{"formula": "ZnAlInSiN4", "sg": "I-4", "xc": "r2SCAN", "enthalpy of mixing ΔH_mix from the I-42m end members ZnAl2SiN4 and ZnIn2SiN4 [meV/atom]": -4.797}
{"formula": "Zn2Al3InSi2N8", "sg": "C2, monoclinic", "xc": "HSE06", "enthalpy of mixing ΔH_mix from the I-42m end members ZnAl2SiN4 and ZnIn2SiN4 [meV/atom]": 15.31}